Computed values

## Pb2Si11C (Imm2)
PET-OMat-S (machine-learned potential) results
bulk modulus: 75 GPa

## Sr₂OTe (#129)
r²SCAN results
bulk modulus: 47 GPa

## Ta₄Mn (#87)
r²SCAN results
bulk modulus: 217 GPa

## AgCu₂MnSe₄ (#1)
MACE-MPA-0 (machine-learned potential) results
bulk modulus: 54 GPa